Calculated properties

tetragonal Al1 Hf2 Ti1 (P4/mmm); DFT (r2SCAN); bare intraband plasma frequency ħω_p 2.94 eV; lowest principal unscreened plasma frequency 2.83 eV; lowest plasmon frequency 16.52 eV; plasmonic FOM (−Re ε/Im ε) at 633 nm 0.19; solar absorptance at zero transmittance 38 %; light transmittance τv of a 10 nm layer 20 %
rhombohedral As3 Au1 Sn4 (R3m); r²SCAN+rVV10; bare intraband plasma frequency ħω_p 2.65 eV; lowest principal unscreened plasma frequency 1.19 eV; lowest plasmon frequency 13.15 eV; onset of interband transitions 0.30 eV; solar absorptance at zero transmittance 58 %; light transmittance τv of a 10 nm layer 34 %